DFT results

Formula  Symmetry  Theory  Remark  Result
Cs2 Se4 Te1  C2/m, no. 12  r2SCAN+rVV10  -  density 4.79 g/cm³; cohesive energy 2.90 eV/atom
Br2 F2 Ta1  Cmmm, no. 65  rev-vdW-DF2  -  volume 22 Å³/atom
Al2 La1 Zn2  I4/mmm, no. 139  DFT-PBEsol  -  density 5.57 g/cm³; states at Fermi level 0.32 per eV per atom
Li2 Pd1 Si2  I4₁/amd, no. 141  PBEsol with the coupling to phonons  -  Sommerfeld coefficient γ 5.09 mJ/(mol K²)
As1 Cd1 In4 Rb2  P4mm, no. 99  DFT-r2SCAN  -  volume 31 Å³/atom
Ba1 Ni1 Pb1 Sn3  Cmcm, no. 63  DFT-r2SCAN  -  net magnetic moment 0.0 μB/atom
Au1 O2 Tl1  Cmcm, no. 63  DFT-r2SCAN  -  calculated band gap 1.2 eV
Cu3 Na3 O2 Te1  R-3m, no. 166  DFT-r2SCAN  -  net magnetic moment 0.0 μB/atom
Ge1 In1 Na1 Te4  I-4, no. 82  r2SCAN+rVV10 with independent particles and HSE06's gap  -  electronic permittivity by independent particles 7.76; spread of the onset of absorption between polarisations 0.09 eV; limiting solar efficiency of a film 500 nm thick 13.5 %; absorption coefficient at 589 nm 0.49 per μm
rhombohedral K2Sn2O3  R-3m  r2SCAN+rVV10  -  density-of-states mass of the electrons 0.83 mₑ; electron mass in the lightest direction 0.41 mₑ; electron mass in the heaviest direction 0.61 mₑ; electrons' distance to the next band at their edge 0.00 eV; density-of-states mass of the holes 0.23 mₑ; hole mass in the lightest direction 0.19 mₑ
K3 Nb1 O4  Pmn2₁, no. 31  DFT-r2SCAN  -  largest coupling of a longitudinal thickness vibration 16.8 %; largest longitudinal piezoelectric strain coefficient 49.1 pC/N; largest longitudinal piezoelectric stress coefficient 0.56 C/m²; largest transverse coefficient e31,f of a clamped film 0.70 C/m²; largest longitudinal piezoelectric voltage coefficient 577.9 mV m/N; largest harvesting figure e31,f²/ε 8.3 GPa
Janus SnSeS  P3m1  r2SCAN+rVV10  -  formation energy -0.5 eV/atom
F6 Li2 Po1  P-31m, no. 162  DFT-r2SCAN  -  static dielectric constant 10
H1 Si1 Y1  Cmcm, no. 63  DFT-r2SCAN  -  resistivity at 300 K of a square wire 8 nm wide in r2SCAN 32.5 μΩ cm
Ba1 Ca1 Pd1  Pnma, no. 62  DFT-r2SCAN  -  net magnetic moment 0.0 μB/atom
Li1 N1 Ni3  Pm-3m, no. 221  DFT-r2SCAN  -  largest atomic moment 0.44 μB; magnetisation 0.32 T; size of the spin polarisation at Fermi level 52 %; lead of parallel spins over the best other order 18 meV per magnetic atom
K2W4O13  P6  DFT-r2SCAN  -  largest longitudinal piezoelectric stress coefficient 5.34 C/m²; largest longitudinal piezoelectric strain coefficient 46.5 pC/N; largest longitudinal piezoelectric voltage coefficient 107.3 mV m/N; largest piezoelectric shear coefficient 49.1 pC/N; hydrostatic piezoelectric coefficient 10.4 pC/N; largest coupling of a longitudinal thickness vibration 50.7 %
Cu1 H1 Sn1 Th1  P3m1, no. 156  DFT-r2SCAN  -  formation energy -0.6 eV/atom
sodium hexafluorohafnate  P2₁/c, no. 14  DFT-r2SCAN  without LO-TO splitting  highest zone-center phonon frequency 578 cm-1
Ag1 Nb1 Rb2 Te4  Fddd, no. 70  r2SCAN, of the electrons alone, at long wavelengths  -  birefringence 0.322; refractive index 2.438
In1 Na1 Te3 Zn1  Cc, no. 9  DFT-r2SCAN  -  volume 35 Å³/atom
ordered ZrSb₀.₅P₀.₅  P6₃/mmc, no. 194  DFT-PBEsol  -  resistivity at 300 K of a square wire 8 nm wide 65.3 μΩ cm
B2 C1 Sc1  R-3m, no. 166  DFT (LDA)  -  depth of absorption at 30.4 nm by TDDFT 8.2 nm; depth of absorption at 58.4 nm by TDDFT 9.8 nm; reflectance at 30.4 nm by TDDFT 4.04 %; reflectance at 58.4 nm by TDDFT 15.5 %
TaMo  Cmmm  DFT-PBEsol  -  phonon-limited resistivity at 300 K 6 μΩ cm